First-principles data

r²SCAN run on ZrCr2Al4 [I4/mmm], (101) surface, 7.9 Å film finished: E_surf = 1.77 J/m^2
HSE06 run on ordered FeGe0.5Si0.5(110) surface [P4/mmm], 3.9 Å thick layer finished: net magnetization = 1.16 μB per atom